| Crystal | Case | Theory | Remark | Result |
|---|---|---|---|---|
| Ge(001)-2×1 with all other surface sites capped by H | band of the symmetric Ge-B stretch of BH2 bonded to two Ge (one mode per cell) at the reacting site after the step B2H6(g) → BH3* + BH3(g) (at the two atoms of one dimer (bare Ge and bare Ge)), in-plane cell area of 2.6 nm² | rev-vdW-DF2 | not checked against measurements; the product may have lower forms | absolute IR intensity A per cell (E-field perpendicular to the surface) 0.7 km/mol |
| fully passivated Si(100)-2×1 with one OH on each dimer atom along one side of the row and one H on each along the other | band of the bend of OH bonded to Si (mixed with the Si-O stretch of OH bonded to Si; 3 modes per cell) at the reacting site before the step O-H* + HfCl4 → O-HfCl3* + HCl, in-plane cell area of 1.2 nm² | r²SCAN+rVV10 | not checked against measurements | absolute IR intensity A per cell (E-field perpendicular to the surface) 47 km/mol |
| β-Si3N4(0001) with 6.0 NH2 and 6.0 NH per nm² | band of the symmetric stretch of H bonded to two B (one mode per cell) at the reacting site after the step N-H* + B2H6 → N-B2H5* + H2, 1.5 nm² cell | rev-vdW-DF2 | not checked against measurements; the product may have lower forms | absolute IR intensity A per cell (E-field perpendicular to the surface) 7.9 km/mol |
| α-cristobalite SiO2(101) surface with 4.9 single silanol groups per nm² | band of the Hf-O stretch of OH bonded to Hf (mixed with the bend of OH bonded to Hf; the 3rd highest in wavenumber of 3 such; 2 modes per cell) at the reacting site before the step Hf-O-H* + TiCl4 → Hf-O-TiCl3* + HCl (earlier: HfCl4 binds at O-H and loses Cl as HCl, then H2O replaces the grafted group's Cl with OH, releasing HCl (three times)), in-plane cell area of 1.6 nm² | PBEsol | not checked against measurements; rough, from few k-points | per-cell infrared absorption intensity summed over x and y in the surface plane 420 km/mol |
| amorphous InGaZnO4 with a surface OH density of 6.9 nm⁻² | band of the antisymmetric C-H stretch of CH3 bonded to C (6 modes per cell) at the reacting site before the step O-H* + O-SiH2(NHtBu)* → (O)2SiH2* + tBuNH2 (earlier: SiH2(NHtBu)2 binds at O-H and loses NHtBu as tBuNH2), in-plane cell area of 1.2 nm² | rev-vdW-DF2 | not checked against measurements; one small patch, and a learned potential made the glass | absolute IR intensity A per cell (E-field perpendicular to the surface) 81 km/mol |
| hydroxylated α-Al2O3(0001), with 15.3 bridging OH per nm² | band of the O-H stretch of OH bonded to two Al (one mode per cell) at the reacting site after the step O-H* + Ru(EtCp)2 → O-Ru(EtCp)* + EtCpH, 1.4 nm² cell | PBEsol | not checked against measurements; the product may have lower forms | absolute IR intensity A per cell (E-field perpendicular to the surface) 5.8 km/mol |
| adsorbate-free Mo(110) | band of the bend of CH bonded to two C and Mo (mixed with the C-C stretch of CH bonded to two C and Mo; the highest in wavenumber of 6 such; one mode per cell) at the reacting site after the step aniline → NHPh* + H* (aniline dissociates at a bond to H), in-plane cell area of 1.1 nm² | rev-vdW-DF2 | not checked against measurements; the product may have lower forms | absolute IR intensity A per cell (E-field perpendicular to the surface) 0.0 km/mol |
| hydroxylated monoclinic HfO2(-111), with 2.3 terminal OH and 2.3 bridging OH per nm² | band of the symmetric C-H stretch of CH3 bonded to C (one mode per cell) at the reacting site after the step O-H* + AlEt3 → O-AlEt2* + C2H6, 1.3 nm² cell | PBEsol | not checked against measurements; the product may have lower forms; rough, from few k-points | per-cell infrared absorption intensity summed over x and y in the surface plane 62 km/mol |
| OH-terminated monoclinic ZrO2(001) (7.5 bridging OH nm⁻²) | band of the O-H stretch of hydrogen-bonded OH bonded to two Zr (the lower in wavenumber of 2 such; one mode per cell) at the reacting site after the step O-H* + SiMe3(NMe2) → O-SiMe3* + HNMe2, in-plane cell area of 1.1 nm² | r²SCAN+rVV10 | not checked against measurements; the product may have lower forms | absolute IR intensity A per cell (E-field perpendicular to the surface) 4.3 km/mol |
| Ru(0001), with a quarter layer of O in hcp hollows (2×2) | band of the bend of CH bonded to two C and Pt (the 6th highest in wavenumber of 7 such; 2 modes per cell) at the reacting site after the step Pt(MeCp)Me3 → Pt(MeCp)Me2* + Me*, in-plane cell area of 1.0 nm² | r²SCAN+rVV10 | not checked against measurements; the product may have lower forms | absolute IR intensity A per cell (E-field perpendicular to the surface) 4.9 km/mol |
| (10-10) surface of GaN with one NH2 group bonded to each outermost gallium and one hydrogen atom to each outermost nitrogen | band of the rock of NH2 bonded to Ga (the lower in wavenumber of 2 such; one mode per cell) at the reacting site after the step N-H* + HfCl4 → N-HfCl3* + HCl, in-plane cell area of 1.0 nm² | r²SCAN+rVV10 | not checked against measurements; the product may have lower forms | absolute IR intensity A per cell (E-field perpendicular to the surface) 3.0 km/mol |
| bare Al(111) | band of the antisymmetric deformation of CH3 bonded to N (4 modes per cell) at the reacting site after the step SiMe3* → SiMe2* + Me* (earlier: SiMe3(NMe2) dissociates at its bond to NMe2), 1.1 nm² cell | r²SCAN+rVV10 | not checked against measurements; the product may have lower forms | absolute IR intensity A per cell (E-field perpendicular to the surface) 8.0 km/mol |
| Si0.5Ge0.5(100) with every dimer's Si capped by OH and its Ge by H, the OH groups on alternate sides of the row | band of the Si-O stretch of OH bonded to Si (mixed with the bend of OH bonded to Si; motion of the slab's own bonds; the lower in wavenumber of 2 such; 2 modes per cell) at the reacting site before the step O-H* + Hf(NMe2)4 → O-Hf(NMe2)3* + HNMe2, in-plane cell area of 1.2 nm² | PBEsol | not checked against measurements; one random arrangement of the alloy; rough, from few k-points | per-cell infrared absorption intensity summed over x and y in the surface plane 290 km/mol |
| 4H-SiC(0001), with one OH on each top Si atom | band of the O-H stretch of hydrogen-bonded OH bonded to Si (the 2nd highest in wavenumber of 3 such; one mode per cell) at the reacting site after the step O-H* + HfCl4 → O-HfCl3* + HCl, 1.0 nm² cell | rev-vdW-DF2 | not checked against measurements; an idealized termination; the product may have lower forms | absolute IR intensity A per cell (E-field perpendicular to the surface) 230 km/mol |